reaction C2H5* + O* → CH3CH* + OH* on the Ru(0001) surface by rev-vdW-DF2 -> C-H distance in the transition state (breaking bond) 1.55 Å, H-O distance in the transition state (forming bond) 1.29 Å, magnitude of the transition state's imaginary frequency (rigid slab) 1509 cm-1, net Bader charge on the adsorbate in the transition state -0.98 e, zero-point correction to the forward barrier -0.15 eV
decomposition of surface-bound CH3NCH2 to surface-bound CH3NCH and hydrogen adatom on Rh(111) by rev-vdW-DF2 -> C-H distance in the transition state (breaking bond) 1.45 Å, magnitude of the transition state's imaginary frequency (rigid slab) 695 cm-1, net Bader charge on the adsorbate in the transition state -0.24 e, zero-point correction to the forward barrier -0.13 eV
the reaction acac* → CH3C(O)CHC(CH2)O* + H* on Mo(111), acac: acetylacetonate by rev-vdW-DF2 -> C-H distance in the transition state (breaking bond) 1.55 Å, magnitude of the transition state's imaginary frequency (rigid slab) 982 cm-1, net Bader charge on the adsorbate in the transition state -1.76 e, zero-point correction to the forward barrier -0.16 eV
conversion of the ring species cyclo[CCH2CH2CCHCH2CH2CH]* to cyclo[CCCH2CH2CCHCH2CH2]* with release of H* onto Ir(211) by rev-vdW-DF2 -> C-H distance in the transition state (breaking bond) 1.32 Å, magnitude of the transition state's imaginary frequency (rigid slab) 61 cm-1, net Bader charge on the adsorbate in the transition state -0.35 e, zero-point correction to the forward barrier -0.09 eV